HSEsol run on monoclinic Cu16Al15SbSe16S16 [C2] finished: magnetization M = 0.00 μB/atom
HSE06 hybrid DFT run on Sb3AsTe6 [R3m] finished: theoretical direct gap Eg^dir = 0.43 eV
an optimally tuned hybrid (PBE-based) run on cubic perovskite PbHfO3 finished: tuned short-range exact-exchange mixing parameter = 20.7 %, spread Ω of the Wannier function used in the optimal tuning = 2.72 Å²
r2SCAN meta-GGA run on Hf4SiN3 [P63/mmc], (10-10) surface finished: ΔE_ads of undissociated N2 at the r²SCAN level = -1.01 eV
r2SCAN+rVV10 run on tetragonal Sc2OsSi (scandium osmium silicide) [P4/mmm], no spin finished: mass per unit volume = 7.61 g/cm^3, cohesive energy per atom = 6.02 eV per atom, DOS(EF) = 0.224 per eV per atom
DFT (PBEsol) run on Hf15CuGe16 [Cm] finished: volume = 17.8 Å^3/atom
r2SCAN+rVV10 run on cubic Hg2Ir2O7 (mercury iridium oxide) [Fd-3m], (111) surface plane finished: surface energy per unit area = 1.43 J m-2
r2SCAN+rVV10 run on trigonal Re3Se7Br7 [P31c] finished: ΔHf = -0.36 eV per atom
HSEsol run on MgHgZn2Se4 [I-42m] finished: volume = 24.6 Å^3/atom
rev-vdW-DF2, for its lowest face run on trigonal Sb2Se [P-3m1] finished: surface energy = 0.23 J m-2
HSE06+D3 run on triclinic In3AsSe6 [P-1] finished: theoretical direct gap Eg^dir = 1.36 eV, bandgap calculated with spin–orbit coupling (SOC) = 0.98 eV, mass per unit volume = 6.06 g/cm^3, ΔE vs. competing phases = 11 meV/atom
r2SCAN meta-GGA run on cubic MgCo intermetallic [Fd-3m] finished: maximum on-site magnetic moment = 1.99 μ_B, magnetization = 0.61 T, abs(P(EF)) = 51 %, energy change from FM to the most stable non-FM ordering = 74 meV per magnetic atom
r2SCAN meta-GGA run on rhombohedral Hf3Rh4 intermetallic [R-3], (07-72) surface plane finished: E_vac − EF = 3.84 eV
HSE06 hybrid DFT run on BaLaCuSe3 [Pnma] finished: theoretical direct gap Eg^dir = 1.94 eV
the study of a defect (r2SCAN, along one configuration coordinate) run on Ag2Ga2SeS3 [C2], P on S's site finished: Huang-Rhys factor of the defect = 6.1, acceptor-related photoluminescence bandwidth (room temperature) = 0.23 eV
r2SCAN meta-GGA run on monoclinic Hf12Sn3TcO32 (hafnium tin technetium oxide) [C2] finished: mass per unit volume = 8.88 g/cm^3, ΔE vs. competing phases = 39 meV/atom, cohesive energy per atom = 7.09 eV per atom